First-principles data

## C4Cr4U [I4/m, No. 87]
DFT (r2SCAN) results
band centre from the Fermi level (filled shells, C 2p): -4.20 eV

## CuFrS3Yb [Cmcm, No. 63]
r2SCAN+rVV10 results
band centre from the Fermi level (filled shells, S 3p): -2.21 eV

## CeCu2LiP2 [P-3m1, No. 164]
DFT (r2SCAN) results
band centre from the Fermi level (filled shells, P 3p): -3.75 eV

## Bi8La4Ni3 [P-4m2, No. 115]
r2SCAN+rVV10 results
band centre from the Fermi level (filled shells, Bi 6s): -10.83 eV
electrons per atom (filled shells, Bi 6p): 3.4
band centre from the Fermi level (filled shells, Bi 6p): -2.49 eV

## Y3As2P [Fddd]
DFT (r2SCAN) results
band centre from the Fermi level (filled shells, P 3p): -2.35 eV

## Ag2InMgS4 [I-4, No. 82]
DFT (r2SCAN) results
band centre from the Fermi level (filled shells, S 3p): -2.47 eV

## AgIn4SnS8 [R3m]
DFT (r2SCAN) results
band centre from the Fermi level (filled shells, Sn 5s): -7.31 eV
electrons per atom (filled shells, Sn 5p): 1.8
electrons per atom (filled shells, S 3p): 4.7
band centre from the Fermi level (filled shells, S 3p): -4.01 eV

## Cs3LiTe6U2 [C2/m, No. 12]
r2SCAN+rVV10 results
band centre from the Fermi level (filled shells, Te 5s): -10.57 eV
electrons per atom (filled shells, Te 5p): 4.7
band centre from the Fermi level (filled shells, Te 5p): -2.04 eV